According to SevenNet-l3i5 (machine-learned potential), HfZrNb2O8 [Pmm2, #25] has a min. optical phonon freq. at Γ (imag. as negative) of -232.2 cm-1.
At the GGA-PBEsol level, a freestanding sheet of MoSSe (isotropic in-plane strain of +2.4%) shows a min. optical phonon freq. at Γ (imag. as negative) of 116.7 cm-1.
According to r²SCAN, hexagonal HfB2 (uniaxial strain ε = +3% along [0001]) has a min. optical phonon freq. at Γ (imag. as negative) of 425.0 cm-1.
At the EAM (force field) level, WMo2 [P-3m1, #164] (uniaxial strain ε = +1.5% along [0001]) shows a min. optical phonon freq. at Γ (imag. as negative) of 160.9 cm-1.
According to PET-OMat-S (machine-learned potential), Zr2TaN3 [P-3m1] has a min. optical phonon freq. at Γ (imag. as negative) of 106.5 cm-1.
According to PET-OMat-S (machine-learned potential), ordered W0.5Mo0.5 [Cmmm, #65] ((100)-plane biaxial strain: -2%) has a min. optical phonon freq. at Γ (imag. as negative) of 138.0 cm-1.
At the PET-OMat-S (machine-learned potential) level, ordered GaP0.25As0.75 [P-43m, #215] shows a min. optical phonon freq. at Γ (imag. as negative) of 72.93 cm-1.
At the GGA-PBEsol level, cinnabar-type HgTe (P = 3 GPa) shows a min. optical phonon freq. at Γ (imag. as negative) of 30.84 cm-1.
According to GGA-PBE, SiO2 [I-42d, #122] has a min. optical phonon freq. at Γ (imag. as negative) of 137.7 cm-1.
According to SevenNet-0 (machine-learned potential), MgCdSi [I-4m2, #119] has a min. optical phonon freq. at Γ (imag. as negative) of 66.50 cm-1.
According to GGA-PBEsol, RuIr [P4/mmm] (+2.25% shear strain between [001] and [110]) has a min. optical phonon freq. at Γ (imag. as negative) of 143.2 cm-1.
According to EDIP (force field), 3C-SiC [F-43m, #216] ((001)-plane biaxial strain: -2%) has a min. optical phonon freq. at Γ (imag. as negative) of 1056 cm-1.
At the PET-OMAD-S (machine-learned potential) level, 2H-Si0.5Ge0.5 (uniaxial strain ε = -1.2% along [11-20]) shows a min. optical phonon freq. at Γ (imag. as negative) of 66.91 cm-1.
At the MACE-MPA-0 (machine-learned potential) level, CuSnO3 [Pca21] shows a min. optical phonon freq. at Γ (imag. as negative) of 81.15 cm-1.
At the EAM (force field) level, Au2Pb [Fd-3m, #227] ((001)-plane biaxial strain: +0.8%) shows a min. optical phonon freq. at Γ (imag. as negative) of 43.68 cm-1.
At the MACE-MPA-0 (machine-learned potential) level, Ti3V3Al2C4 [P3m1, #156] shows a min. optical phonon freq. at Γ (imag. as negative) of 77.12 cm-1.
At the GGA-PBEsol level, zircon-type ScPO4 [I41/amd] (-1.5% uniaxial strain along [110]) shows a min. optical phonon freq. at Γ (imag. as negative) of 117.1 cm-1, a ⟨ε_∞⟩ of 3.848 and an orientationally averaged refractive index in the long-wavelength limit of 1.962.
At the GFN1-xTB (tight binding) level, ordered Ge0.625Si0.375 [P3m1, #156] (+1.5% biaxial (0001) strain at constant perpendicular cell length) shows a min. optical phonon freq. at Γ (imag. as negative) of 48.67 cm-1.
According to GGA-PBE, ordered GaP0.5As0.5 [P3m1, #156] (P = 1.5 GPa) has a min. optical phonon freq. at Γ (imag. as negative) of 62.78 cm-1.
At the PET-OMat-S (machine-learned potential) level, VMoGe4 [Pmc21, #26] shows a min. optical phonon freq. at Γ (imag. as negative) of 95.18 cm-1.
According to PBE+D3(BJ), WMoS2Te2 [P-6m2, #187] (shear strain of +1.5% between the [11-20] and [0001] directions) has a min. optical phonon freq. at Γ (imag. as negative) of 29.41 cm-1.
At the MEAM (force field) level, rock salt TiN (uniaxial strain ε = +1% along [001]) shows a min. optical phonon freq. at Γ (imag. as negative) of 511.0 cm-1.
At the LDA level, a freestanding sheet of InS (keeping the InSe lattice) shows a min. optical phonon freq. at Γ (imag. as negative) of 43.49 cm-1.
At the r²SCAN level, CaMg2Bi2 [P-3m1, #164] (uniaxial strain ε = -1% along [1-100]) shows a min. optical phonon freq. at Γ (imag. as negative) of 58.91 cm-1.